DFT results

Within r2SCAN ΔSCF, an O atom (neighbours Ga at 1.88 Å (which has 5 O), In at 2.09 Å (5 O), In at 2.23 Å (6 O)) in amorphous In-Ga-Zn-O (In:Ga:Zn = 2:2:1) (defect-free, quenched sample 1) (remark: not checked against measurements; a learned potential made the glass) is found to have an O 1s XPS binding energy shift vs. the mean over O atoms in the defect-free film of -0.43 eV.
Within r2SCAN ΔSCF on r2SCAN+rVV10 geometries, an O atom (bonded to H and C) of intact adsorbed hexafluoroacetylacetone (enol) on bare Si(100), with buckled dimers (p(2×2)) (coverage 0.85 per nm²) (remark: not checked against measurements) is found to have a core-level O 1s binding-energy shift (relative to O bonded to H and C in gaseous Hhfac) of -2.52 eV, an initial-state part of the O 1s shift (relative to O bonded to H and C in gaseous Hhfac) of -0.93 eV and a final-state (screening) part of the O 1s shift (relative to O bonded to H and C in gaseous Hhfac) of -1.59 eV.
An O atom (of a hydroxyl; neighbours Zn at 1.97 Å (which has 4 O), In at 2.29 Å (6 O), In at 2.50 Å (6 O); H at 0.987 Å; 0.99 Å from the defect) at interstitial H (charge -1; as a hydroxyl; nearest metals Zn at 2.2 Å, Zn at 2.3 Å, In at 2.5 Å, In at 2.6 Å and In at 2.7 Å) in amorphous InGaZnO4 cooled from the melt at 270 K/ps was studied in HSE06 ΔSCF on r2SCAN geometries (remark: a learned potential made the glass; metals trap two of the electrons, and in HSE06 such forms are almost never as stable as charge +1; includes a lasting rearrangement of the glass; without the cell's charged background, about 0.2 eV higher per unit of positive charge), where its O 1s XPS binding energy shift vs. the mean over O atoms in the defect-free film equals 1.08 eV.
Within LAK ΔSCF on r2SCAN geometries, an O atom (neighbours Zn at 1.98 Å (which has 4 O), In at 2.10 Å (5 O), Zn at 2.12 Å (5 O), In at 2.26 Å (6 O); 3.82 Å from the defect) at interstitial H (charge -1; as H on metal; nearest metals In at 1.8 Å, In at 2.0 Å, In at 2.4 Å, In at 3.2 Å and In at 3.6 Å) in amorphous In-Ga-Zn-O (In:Ga:Zn = 4:1:1) (remark: not checked against measurements; a learned potential made the glass; the structure isn't a minimum in HSE06; usually not the lowest form at this charge; includes a lasting rearrangement of the glass; without the cell's charged background, about 0.2 eV higher per unit of positive charge) is found to have an O 1s XPS binding energy shift vs. the mean over O atoms in the defect-free film of -0.29 eV.
Os on Zn's site in wurtzite ZnO (P63mc) (charge +2, atom: O with 1 Os at 1.91 Å and 3 Zn at 2.06 to 2.11 Å, 1.9 Å from the defect) was studied in PBEsol ΔSCF on r2SCAN geometries (remark: such values missed their lab check), where its O 1s BE shift vs. pristine crystal equals 1.66 eV.
A hydroxyl's O at interstitial H (charge -1; with two electrons trapped on metals) in amorphous In-Zn-O with In:Zn = 1:3 was studied in HSE06 ΔSCF on r2SCAN geometries (remark: a learned potential made the glass; without the cell's charged background, about 0.2 eV higher per unit of positive charge; most sites may ionize in a larger cell; some sites include a lasting rearrangement of the glass; most sites are probably less stable than at charge +1), where its mean O 1s core-level binding-energy shift over 16 sites (relative to the O mean in the defect-free film) equals 0.95 eV, its lowest of 16 site-resolved oxygen 1s binding-energy shifts, with the oxygen mean in the defect-free film taken as zero equals 0.09 eV, its Eb(O 1s, highest of 16 sites) − Eb(O 1s, defect-free film mean) equals 1.79 eV, its O 1s XPS binding energy shift from the oxygen average of the defect-free film, mean of the 8 sites coordinated to 1 In and 2 Zn equals 1.10 eV and its O 1s BE shift vs. the defect-free film's O mean (average of the 3 sites with 3 Zn as bonded neighbors) equals 0.58 eV.
Within HSE06 ΔSCF on r2SCAN geometries, an O atom (neighbours Ga at 1.89 Å (which has 4 O), Zn at 2.00 Å (3 O), In at 2.20 Å (6 O), In at 2.41 Å (6 O); 2.61 Å from the defect) at an O vacancy holding one H (charge +1; as H on metal; the missing O was bonded to 3 In and 1 Zn; nearest metals Zn at 1.7 Å, In at 2.2 Å, In at 2.5 Å, In at 2.6 Å and In at 3.4 Å) in amorphous In-Ga-Zn oxide (In:Ga:Zn = 3:1:2) (remark: not checked against measurements; a learned potential made the glass; includes a lasting rearrangement of the glass; without the cell's charged background, about 0.2 eV higher per unit of positive charge) is found to have an O 1s XPS binding energy shift vs. the mean over O atoms in the defect-free film of 0.38 eV.
Within r2SCAN ΔSCF on HSE06 geometries, an O atom (bonded to 3 Zr at 2.09 to 2.20 Å; 3.2 Å from the defect's centre; 2.5 Å into the amorphous ZrO2 from the interface) at an O vacancy (charge +2; 0.3 Å into the amorphous Al2O3 from the interface) in a stack of amorphous ZrO2 film on amorphous Al2O3 (remark: atoms' shifts narrowly missed their lab check; one small model of the interface; includes a wider rearrangement of the stack; atoms move off their sites; the defect has rebonded away from its first site; not converged with the cell's size) is found to have an O 1s core-level shift with respect to the mean binding energy in the interior of a-ZrO2 without the defect of 0.65 eV.
Within LAK ΔSCF on r2SCAN geometries, an O atom (neighbours Ga at 1.92 Å (which has 5 O), In at 2.12 Å (5 O), In at 2.22 Å (5 O), In at 2.43 Å (6 O)) in amorphous In-Ga-Zn-O (In:Ga:Zn = 10:1:1) (defect-free, quenched sample 2) (remark: not checked against measurements; a learned potential made the glass) is found to have an O 1s XPS binding energy shift vs. the mean over O atoms in the defect-free film of 0.27 eV.
Within PBEsol ΔSCF on r2SCAN geometries, an O atom (bonded to 1 B at 1.38 Å and 2 Hf at 2.15 to 2.26 Å; bonded to the added B; 3.5 Å into the amorphous HfO2 from the electrode's outer plane) at interstitial B (2.4 Å into the amorphous HfO2 from the electrode's outer plane) in a stack of amorphous HfO2 sandwiched between TiN(001) electrodes with 5.2 additional O atoms/nm² (remark: atoms' shifts narrowly missed their lab check; one small model of the interface; the stack has a lower, rebuilt form; includes a wider rearrangement of the stack; the shift's zero is unsure by a few tenths of an eV) is found to have a ΔEB(O 1s) relative to the mean EB 3 to 5.5 Å from the metal in amorphous HfO2 without the defect of 1.29 eV, an O 1s binding-energy shift excluding final-state screening, referenced to the average 3 to 5.5 Å from the metal in amorphous HfO2 without the defect of 0.75 eV and a final-state relaxation contribution to the O 1s BE shift relative to the average for atoms 3 to 5.5 Å from the metal in pristine amorphous HfO2 of 0.54 eV.
Within LAK ΔSCF on r2SCAN geometries, an O atom (neighbours Ga at 1.78 Å (which has 3 O), Zn at 1.96 Å (4 O), Zn at 2.02 Å (4 O); 3.41 Å from the defect) at an O vacancy (charge +2; the missing O was bonded to 1 In, 1 Ga and 2 Zn; nearest metals Zn at 2.4 Å, In at 2.5 Å, Zn at 2.7 Å, Zn at 2.9 Å and Ga at 3.0 Å) in amorphous In-Ga-Zn oxide (In:Ga:Zn = 1:1:2) (remark: not checked against measurements; a learned potential made the glass; includes a lasting rearrangement of the glass; without the cell's charged background, about 0.2 eV higher per unit of positive charge) is found to have an O 1s XPS binding energy shift vs. the mean over O atoms in the defect-free film of 0.57 eV.
Within PBEsol ΔSCF on r2SCAN geometries, the F_O–V_Al pair in alpha-alumina (R-3c) (charge -2, atom: O with 3 Al at 1.76 to 1.84 Å, 2.1 Å from the defect) (remark: such values missed their lab check) is found to have an O 1s BE shift vs. pristine crystal of -1.65 eV.
Within PBEsol ΔSCF on r2SCAN+rVV10 geometries, an O atom (in C2H6O2Si; bonded to C and Si; accepting an H bond from O; one of 2 alike) of the adsorbed product of the step O-Si(nPr)(OMe)2* + H → O-Si(OMe)2* + C3H8 (earlier: Si(nPr)(OMe)3 binds at O-H and loses OMe as MeOH) on (101) face of alpha-cristobalite SiO2 carrying 4.9 hydroxyls per square nanometre as single silanols (coverage 0.61 per nm²) (remark: not checked against measurements; the product may have lower forms) is found to have a core-level O 1s binding-energy shift (relative to O bonded to C and Si in gaseous Si(nPr)(OMe)3) of 0.61 eV.
An O atom (in C9H21O6Ti; bonded to C and Ti; accepting an H bond from O; one of 3 alike) of the adsorbed product of the step O-Ti(OiPr)3* + O3 → O-Ti(OiPr)2(OCMe2-OOOH)* (earlier: Ti(OiPr)4 binds at O-H and loses OiPr as iPrOH) on hydroxylated (001) surface of anatase TiO2 with 4.7 terminal OH groups per nm² (coverage 0.78 per nm²) was studied in r2SCAN ΔSCF on r2SCAN+rVV10 geometries (remark: not checked against measurements; the real surface's full reconstruction is left out; the product may have lower forms), where its core-level O 1s binding-energy shift (relative to O bonded to C and Ti in gaseous Ti(OiPr)4) equals -0.29 eV, its initial-state part of the O 1s shift (relative to O bonded to C and Ti in gaseous Ti(OiPr)4) equals 0.79 eV and its final-state (screening) part of the O 1s shift (relative to O bonded to C and Ti in gaseous Ti(OiPr)4) equals -1.08 eV.
Within r2SCAN ΔSCF, an O atom (neighbours Ga at 1.83 Å (which has 5 O), Ga at 1.86 Å (4 O), In at 2.37 Å (3 O); 3.74 Å from the defect) at an O vacancy holding one H (charge -1; as H on metal; the missing O was bonded to 1 In and 3 Ga; nearest metals In at 2.0 Å, Ga at 2.1 Å, Ga at 2.2 Å, Ga at 2.4 Å and Ga at 3.2 Å) in amorphous In-Ga oxide (In:Ga = 1:2) (remark: not checked against measurements; a learned potential made the glass; metals trap two of the electrons, and in HSE06 such forms are almost never as stable as charge +1; without the cell's charged background, about 0.2 eV higher per unit of positive charge) is found to have an O 1s XPS binding energy shift vs. the mean over O atoms in the defect-free film of -0.33 eV.
An O atom (of a hydroxyl; neighbours In at 2.10 Å (which has 4 O), In at 2.26 Å (6 O); H at 0.979 Å; 0.98 Å from the defect) at interstitial H (charge +1; as a hydroxyl; nearest metals Zn at 2.5 Å, Zn at 2.6 Å, In at 2.6 Å, In at 2.6 Å and In at 2.8 Å) in amorphous In-Ga-Zn-O (In:Ga:Zn = 5:1:6) was studied in HSE06 ΔSCF on r2SCAN geometries (remark: a learned potential made the glass; without the cell's charged background, about 0.2 eV higher per unit of positive charge), where its O 1s XPS binding energy shift vs. the mean over O atoms in the defect-free film equals 1.88 eV.
The Al_Hf–Al_Zr pair in monoclinic HZO (Pc) (polar orthorhombic phase, Hf and Zr in alternate (001) planes, charge -2, atom: O with 1 Al at 1.88 Å, 1 Zr at 2.03 Å and 1 Hf at 2.15 Å, 1.9 Å from the defect) was studied in HSE06 ΔSCF on r2SCAN geometries (remark: such values missed their lab check), where its O 1s BE shift referenced to the same crystallographic site in the pristine host equals -1.13 eV and its O 1s core-level binding energy shift relative to the average over O sites in the perfect crystal equals -0.90 eV.
Within HSE06 ΔSCF on HSE06+D3(BJ) geometries, an O atom (bonded to 2 Hf at 1.98 to 2.01 Å with an angle of 104°; 5.5 Å into the amorphous HfO2 from the interface) in a stack of HfO2 (amorphous) on WSe2 (monolayer) (remark: atoms' shifts narrowly missed their lab check; one small model of the interface) is found to have an O 1s binding energy shift relative to the average inside the amorphous HfO2 of -0.61 eV.
Within PBEsol ΔSCF on r2SCAN geometries, an O atom (bonded to 4 Al at 1.89 to 2.03 Å; 3.9 Å into the amorphous Al2O3 from the electrode's outer plane) in a stack of TiN(001)–amorphous Al2O3–TiN(001) junction (remark: atoms' shifts narrowly missed their lab check; one small model of the interface; the stack has a lower, rebuilt form; the shift's zero is unsure by a few tenths of an eV) is found to have a core-level shift (CLS) of O 1s from its mean binding energy in amorphous Al2O3 between 3 and 5.5 Å from the metal of 0.11 eV, an initial-state part of the O 1s XPS chemical shift, measured from the mean peak position 3–5.5 Å away from the metal in the amorphous Al2O3 of 0.44 eV and a final-state contribution to the O 1s core-level shift relative to the mean line in amorphous Al2O3 3 to 5.5 Å from the metal of -0.33 eV.
An O atom (of a hydroxyl; neighbours Zn at 2.04 Å (which has 4 O), In at 2.19 Å (6 O), In at 2.33 Å (5 O); H at 0.986 Å; 0.99 Å from the defect) at interstitial H (charge -1; as a hydroxyl; nearest metals Zn at 2.5 Å, In at 2.7 Å, Ga at 2.8 Å, In at 2.8 Å and In at 3.0 Å) in amorphous In-Ga-Zn-O (In:Ga:Zn = 1:3:2) was studied in LAK ΔSCF on r2SCAN geometries (remark: a learned potential made the glass; metals trap two of the electrons, and in HSE06 such forms are almost never as stable as charge +1; includes a lasting rearrangement of the glass; without the cell's charged background, about 0.2 eV higher per unit of positive charge), where its O 1s XPS binding energy shift vs. the mean over O atoms in the defect-free film equals 1.33 eV.
The point defect Y_Zr in m-zirconia (charge -1, atom: O with 2 Zr at 2.00 to 2.10 Å and 1 Y at 2.18 Å, 2.2 Å from the defect) was studied in PBEsol ΔSCF on r2SCAN geometries (remark: such values missed their lab check), where its O 1s BE shift referenced to the same crystallographic site in the pristine host equals -0.45 eV and its O 1s core-level binding energy shift relative to the average over O sites in the perfect crystal equals -0.67 eV.
Within PBEsol ΔSCF on r2SCAN geometries, the F_O–V_O pair in monoclinic hafnium oxide (P2_1/c) (charge +1, on the O site with 4 Hf at 2.14 to 2.25 Å and the O site with 3 Hf at 2.04 to 2.14 Å, atom: O with 4 Hf at 2.12 to 2.29 Å, 2.5 Å from the defect) (remark: such values missed their lab check) is found to have an O 1s BE shift referenced to the same crystallographic site in the pristine host of 0.40 eV and an O 1s core-level binding energy shift relative to the average over O sites in the perfect crystal of 0.63 eV.
An O atom (of a hydroxyl; neighbours Ga at 1.98 Å (which has 5 O), Ga at 2.10 Å (5 O), In at 2.14 Å (6 O); H at 1.005 Å; 1.01 Å from the defect) at interstitial H (charge +1; as a hydroxyl; nearest metals Ga at 2.5 Å, Ga at 2.6 Å, In at 2.7 Å, In at 2.8 Å and In at 2.9 Å) in amorphous In-Ga-O with In:Ga = 2:1 was studied in LAK ΔSCF on r2SCAN geometries (remark: a learned potential made the glass; without the cell's charged background, about 0.2 eV higher per unit of positive charge), where its O 1s XPS binding energy shift vs. the mean over O atoms in the defect-free film equals 1.61 eV.
Within PBEsol ΔSCF on HSE06 geometries, an O atom (bonded to 1 Si at 1.61 Å and 1 Hf at 2.10 Å with an angle of 128°; 4.9 Å from the defect's centre; 0.7 Å into the amorphous SiO2 from the interface) at an O vacancy (charge 0; 0.4 Å into the orthorhombic Hf0.5Zr0.5O2 from the interface) in a stack of Hf0.5Zr0.5O2 (orthorhombic, (100) orientation) on SiO2 (amorphous) (remark: atoms' shifts narrowly missed their lab check; one small model of the interface; the alloy is an ordered stand-in) is found to have an O 1s core-level shift relative to the same atom in the defect-free structure of 0.04 eV, an O 1s core-level shift in the initial-state approximation, with respect to the same atom in the absence of the defect of 0.04 eV and a ΔEB^final(O 1s), screening term only, vs. the same atom without the defect of 0.00 eV.